[r2SCAN meta-GGA] Co_i in amorphous TiSi2O6, charge +3, mean over cells' lowest sites (remark: this method missed its lab check; a learned potential made the glass): distance from Co to its nearest atom = 1.72 Å
[r2SCAN meta-GGA] Co_i in amorphous GeSe, charge +3, mean over cells' lowest sites (remark: this method missed its lab check; a learned potential made the glass): distance from Co to its nearest atom = 2.28 Å
[r2SCAN meta-GGA] Co_i in amorphous Sc2O3, charge +2, mean over cells' lowest sites (remark: this method missed its lab check; a learned potential made the glass): distance from Co to its nearest atom = 1.91 Å
[r2SCAN meta-GGA] an extra Co atom in amorphous GeO2, charge 0, mean over cells' lowest sites (remark: this method missed its lab check; a learned potential made the glass): distance from Co to its nearest atom = 1.85 Å
[r2SCAN meta-GGA] Co_i in amorphous Hf2Si2O5N2, charge +1, mean over cells' lowest sites (remark: this method missed its lab check; a learned potential made the glass): distance from Co to its nearest atom = 2.00 Å